Calculated properties

| compound | symmetry | system | functional | remark | result |
|---|---|---|---|---|---|
| BeCu2SiS4 | I-42m | I dopant on a S site (I_S), 1 in 20 | r2SCAN+rVV10 | - | net spin moment of the cell 1 μB; largest spin moment on one atom 0.250 μB |
| Fr2AsOF5 | I4mm | neutral F vacancy defect (Vac_F) (site 1 of 2), 36-atom cell | v2-sregTM | - | net spin moment of the cell 1.005 μB; largest spin moment on one atom 0.278 μB |
| Cs2RbOCl | Cmcm | N substituting for O, 1 in 6 | r2SCAN+D4 | - | net spin moment of the cell 1 μB; largest spin moment on one atom 0.939 μB |
| Cu2As2ClF9 | P1 | far pair | PBEsol+SOC | not the ground state; doubtful: the run may have ended in a false, metastable or unconverged electronic or spin state | net spin moment of the cell 1.991 μB; largest spin moment on one atom 0.646 μB; largest orbital moment on one atom, in size 0.053 μB |